Calculated properties

[WC] KTiS₂ (No. 164): compression modulus = 67 GPa